Crystal, Space group, Method, Result
TiTaO₄, #65, "r2SCAN+rVV10, from the optical spectrum", plasma energy of the free electrons 3.06 eV
Na₂BaTiS₄, #122, PBEsol, density 3.15 g/cm³